First-principles data

compound; symmetry; system; theory; remark; result; experiment
La₆CSb₂; -; (111) slab, about 12 Å thick (on the ordered crystal's own axes), with Y for the outermost La; DFT-HSE06; -; theoretical VBM–CBM gap 0.00 eV; -
CoSb2-type iridium dinitride; -; Cr_Ir, 1 in 16; DFT-PBEsol; doubtful: the moment doesn't fit the electron count, so bands are partly filled on this k-mesh; "net spin magnetic moment per cell 2.245 Bohr magnetons; maximum local spin moment 1.883 Bohr magnetons"; -
Zr₃TaS₈; R3̄m, #166; neutral Vac_S (next to 1 Ta and 2 Zr), 24-atom cell; r2SCAN+SOC; -; density of states N(E) averaged over approximately E_F ± 0.4 eV 0.370 states/eV per atom; -
Rh2PtNi; P4/mmm; Pd substituting for Ni, 1 in 8; rev-vdW-DF2; -; "density of states N(E) averaged over approximately E_F ± 0.4 eV 1.509 states/eV per atom; spin polarization ratio near the Fermi energy -16.64 %; net spin magnetic moment per cell 13.3 Bohr magnetons; maximum local spin moment 0.826 Bohr magnetons"; -
zinc(II) selenide (ZnSe); Pmmn, #59; -; SCAN+rVV10; -; theoretical VBM–CBM gap 1.64 eV; ZnSe (F-43m): band gap = 2.71 eV (298 K)
LiFeSn2O6; C2/c; (001) surface, 5.5 Å film; DFT-PBEsol; "not the ground state; doubtful: the result may have an error that comes from the set-up or the analysis"; maximum local spin moment 3.668 Bohr magnetons; -
ordered In₀.₈₇₅Ga₀.₁₂₅Se; R3m, #160; -; r2SCAN+rVV10; -; CBM effective mass 0.12 m0; -
Hf₂V₃Rh; R3̄m, #166; -; DFT-r2SCAN; -; density of states N(E) averaged over approximately E_F ± 0.4 eV 0.788 states/eV per atom; -
Co₆AgCu₇; Amm2, #38; -; DFT (LDA); -; "density of states N(E) averaged over approximately E_F ± 0.4 eV 0.850 states/eV per atom; spin polarization ratio near the Fermi energy -50.51 %; maximum local spin moment 1.515 Bohr magnetons"; -
RbNiInCl₆; P312, #149; neutral Clᵢ, 27-atom cell; DFT-PBEsol; doubtful; theoretical maximum gap around the Fermi energy 1.207 eV; -
fcc cobalt metal; -; Hf_Co, 6.25% Hf; LDA (VWN); -; "density of states N(E) averaged over approximately E_F ± 0.4 eV 1.219 states/eV per atom; spin polarization ratio near the Fermi energy -50.81 %; net spin magnetic moment per cell 21.88 Bohr magnetons; maximum local spin moment 1.690 Bohr magnetons"; -
YScN2; I41/amd; (110) surface, 13.3 Å film; DFT-PBEsol; -; conduction band minimum below the vacuum level 2.65 eV; -